Simulation summary

Formula	Space group	System	Method	Calculated bandgap energy [eV]	measured
aluminum nitride (AlN)	P63/mmc, no. 194	-	GW (G₀W₀@PBE)	3.05	AlN (P63mc): band gap 6.02 eV
CuAu-I Ga0.5Al0.5As	-	+2% [001] uniaxial strain	PBE+D3(BJ)	0.95	-